First-principles data

Calculations on a freestanding (010)-oriented antipolar Pbca ZrO$_{2}$ thin film with a thickness of 6 cation layers (indexed on a 10.1 × 5.3 × 5.1 Å cell, with 2 × (O replaced by NH) on each face per 51 Å² cell) with one-shot HSE06 on r2SCAN+rVV10 orbitals and geometries (remark: not checked against measurements; the bare film is only metastable) yield an energy of reaction of the bare film with NH$_{3}$ to release H$_{2}$O, per O replaced by NH (exothermic if negative) of 0.890 eV.
Calculations on a Pca2_1 HfO$_{2}$ (101) slab in vacuum (8 cation layers) (polar axis c, with 1 HF taken up on each face per 36 Å² cell) with r2SCAN on r2SCAN+rVV10 geometries (remark: not checked against measurements; includes the effect of the field from its faces' net charge; the bare film is only metastable; it may have no barrier to the lower form; only metastable) yield an adsorption energy per HF relative to the bare film (negative if favorable) of -3.024 eV.
With one-shot HSE06 on r2SCAN+rVV10 orbitals and geometries, we obtain for a Pca2_1 Hf$_{0.5}$Zr$_{0.5}$O$_{2}$ (010) slab in vacuum (6 cation layers) (polar axis c, Hf and Zr in alternate planes, with 2 × (O replaced by 2 F) on each face per 27 Å² cell) (remark: not checked against measurements; the bare film is only metastable; it may have no barrier to the lower form; only metastable) a substitution energy per O replaced with 2 F, relative to the clean slab, with HF as reactant and H$_{2}$O as by-product (negative if exothermic) of -2.401 eV and a change in ionization potential relative to the bare film (from the bulk VBM, averaged over both surfaces) of 0.04 eV.